Simulation summary

| compound | symmetry | method | E_f [eV per atom] |
|---|---|---|---|
| Ba6FeCoC8 | P-1 | PBEsol | 0.05 |